Computed values

At the r2SCAN level, SrRu2Ga3 in P6/mmm (on the lattice of CaRu2Ga3) shows a Drude plasma energy (mean over directions) of 3.878 eV, a Drude plasma energy (in the basal plane) of 2.625 eV, a Drude plasma energy (along c) of 5.598 eV, a resistivity times mean free path, ρλ (mean over directions) of 17.48 10⁻¹⁶ Ω m², a resistivity times mean free path, ρλ (in the basal plane) of 28.77 10⁻¹⁶ Ω m² and a resistivity times mean free path, ρλ (along c) of 9.797 10⁻¹⁶ Ω m².